Calculated properties

crystal; space group; case; functional; remark; result; expt.
orthorhombic Hf2GaGe (hafnium gallium germanide); Pmma; (110) surface plane; r2SCAN; -; work function 4.37 eV; -
monoclinic Fe2Ag3B (iron silver boride); P2_1/m; (001) surface plane; r2SCAN; -; surface energy 0.91 J/m2; -
HoCoC; P42/mmc; -; r2SCAN; 4f moments left out; net magnetic moment 0.00 μB/atom; -
Mg3Rh2Pd2Pb; P4/mmm; -; r2SCAN; -; net magnetic moment 0.00 μB/atom; -
orthorhombic Ni5Si (nickel silicide); Cmmm; -; r2SCAN; -; volume 10.4 Å³/atom; -
InGaP2; P-42c; -; HSE06 with spin-orbit coupling; -; "band gap with spin-orbit coupling in HSE06 1.84 eV; split-off energy of the valence edge in HSE06 0.115 eV; spin splitting at the valence edge in HSE06 0.000 meV; linear coefficient of the valence edge's spin splitting in HSE06 0.00 eV Å; share of Rashba's pattern in the valence edge's spins in HSE06 0.00 %; spin splitting at the conduction edge in HSE06 0.000 meV"; InGaP2 (phase not stated): band gap 1.83 eV (p-type)
V2O5; P42/mbc; (111) surface; r2SCAN; -; adsorption energy of whole CH4 in r2SCAN -0.08 eV; -
tetragonal SrPbS2 (strontium lead sulfide); I4_1/amd; -; HSE06; -; calculated band gap 2.18 eV; -
tetragonal Ta3Ge (tantalum germanide); I-4; -; r2SCAN; -; mean energy of a set of vacancies 2.23 eV; -
ScZr2Ni2; C2/m; interstitial N; r2SCAN; -; "binding energy of one added N atom 4.20 eV; volume that one added N atom takes up 0.2 Å³; change of the cell's net moment with one N atom added 0.00 μB"; -
rhombohedral Sc-Mo-Al compound Sc2MoAl3; R-3m; (21-31) surface plane; r2SCAN; -; surface energy 1.76 J/m2; -
tetragonal Si15C13O4; I-4m2; -; r²SCAN+rVV10; -; volume 10.1 Å³/atom; -
orthorhombic CdAlAsTe; Pmn2_1; -; r2SCAN; -; volume 28.2 Å³/atom; -
monoclinic Cs6OTe; P2_1/m; -; r²SCAN+rVV10; -; formation energy -0.92 eV/atom; -
triclinic Na2Sn3O7 (sodium tin oxide); P-1; H in an interstitial position (H(i)); a hydrogen-like model (on r²SCAN+rVV10's band mass); a hydrogen-like estimate; "interstitial hydrogen's donor level below the conduction-band bottom, by DD-RSH-CAM 0.10 eV; defect's deepest level by DD-RSH-CAM, from the nearer band edge 0.10 eV"; -
Tc3CoGe4; R3; (10-11) surface, slab: large; r2SCAN; -; "adsorption energy of N by r2SCAN -0.39 eV; adsorption energy of O by r2SCAN -0.41 eV; adsorption energy of N less that of O by r2SCAN 0.03 eV"; -
orthorhombic Mg2HgAs2 (magnesium mercury arsenide); Ibca; (010) surface plane; r2SCAN; perhaps lowered by a distortion; surface energy 0.53 J/m2; -
tetragonal Rh-Pb-Bi compound Rh3Pb3Bi4; I4/mcm; -; r²SCAN+rVV10; -; bulk modulus 85 GPa; -
hexagonal Ti9Ga4B12 (titanium gallium boride); P-6m2; (0001) surface plane; r2SCAN; -; surface energy 0.90 J/m2; -
tetragonal Cu-Au-Be compound CuAu4Be; P4/mmm; -; r2SCAN; -; "density 15.94 g/cm³; energy above competing phases 8 meV/atom; cohesive energy 3.64 eV/atom; states at Fermi level 0.27 per eV per atom"; -
hexagonal LaGaC6 (lanthanum gallium carbide); P6/mmm; -; r²SCAN+D4; -; volume 12.5 Å³/atom; -
33R-silicon carbide; R3m; missing C atom (VC); r²SCAN, against HSE06's band edges; -; "defect's donor level, below the conduction-band bottom 1.46 eV; defect's acceptor level, above the valence-band top 2.71 eV; defect's deepest level, from the nearer band edge 1.61 eV"; -
orthorhombic CaTa2O5(OH)2; Amm2; -; r²SCAN+rVV10; -; net magnetic moment 0.00 μB/atom; -
tetragonal CuMg2AlSe4 (copper magnesium aluminum selenide); I-42m; -; r²SCANh; -; formation energy -1.15 eV/atom; -
trigonal NaTi9Ta3C8O6; P31m; -; r2SCAN; -; net magnetic moment 0.00 μB/atom; -
rhombohedral Pd3CuAs8 (palladium copper arsenide); R-3; -; r²SCAN+rVV10; -; "density 7.59 g/cm³; energy above competing phases 32 meV/atom; cohesive energy 3.73 eV/atom; states at Fermi level 0.30 per eV per atom"; -
monoclinic V16Mo16O87Se; Cm; -; r²SCAN+rVV10; -; volume 13.9 Å³/atom; -
HfVP; Pnma; (210) surface; r2SCAN; -; surface energy 2.13 J/m2; -
trigonal CsRb2As2Cl9; P-3m1; -; r²SCAN+rVV10; -; "density 3.25 g/cm³; energy above competing phases -1 meV/atom; cohesive energy 3.03 eV/atom"; -
rhombohedral Cd3SnSF6; R3m; -; r²SCAN+rVV10; -; volume 15.0 Å³/atom; -
MgSiAs2; Pmc21; -; r2SCAN; -; volume 23.4 Å³/atom; -
InAlSb2; I-42d; -; QSGW with the vertex; -; "band gap by QSGW with the vertex 1.46 eV; least direct gap by QSGW with the vertex 1.46 eV"; -